First-principles data

crystal, space group, theory, E_f [eV/atom]
Ac3MgIr, Pnma, r2SCAN+rVV10, -0.32
Ru3Cd, P-3m1, DFT (r2SCAN), 0.12
NaV4S8, Cm, DFT (r2SCAN), -1.14
In8Ga6AlMoF32, P1, DFT (r2SCAN), -2.61
NiTi2S4, C2/m, DFT (r2SCAN), -1.33
TaW2Mo2, I4/mmm, DFT (r2SCAN), -0.12
Rb2TeSe3, P213, r2SCAN+rVV10, -0.80
Rb2AgVTe4, Fddd, r2SCAN+rVV10, -0.71